First-principles data

GFN1-xTB (tight binding) gives zinc-blende AlAs a bulk modulus of 67 GPa. In experiments on it, the bulk modulus is 74 GPa (zincblende).